First-principles data

| crystal | space group | system | method | result |
|---|---|---|---|---|
| Ba3 P3 Sn1 | P2_1/c | at 300 K | r²SCAN+rVV10 | median free path (heat carriers) 26 nm; median speed (heat carriers) 1.9 km/s; median lifetime (heat carriers) 11 ps |
| Sm1 Zn2 | Imma | - | r²SCAN | superconducting temperature at other mu star without 4f moments (0.10) 4.0 K; superconducting temperature at other mu star without 4f moments (0.16) 2.1 K |